Computed values

Ni₉PbGe₂ (P3̄m1, trigonal)
functional: r²SCAN+rVV10
remark: doubtful: it includes the strain energy of another functional's geometry
energy of mixing from Ni3Ge and Ni3Pb in the Pm-3m structure: 35.39 meV/atom